{"compound": "Y/W-codoped ZrO2 in the antipolar Pbca phase, 6.25 cation% Y and 3.12 cation% W", "system": "no applied stress, one SQS realization with cell contents Zr29Y2WO64", "method": "r2SCAN+rVV10", "mean atomic charge of Y from Bader analysis [e]": 2.25, "mean atomic charge of Zr from Bader analysis [e]": 2.69, "mean atomic charge of W from Bader analysis [e]": 3.14, "mean atomic charge of O from Bader analysis [e]": -1.34}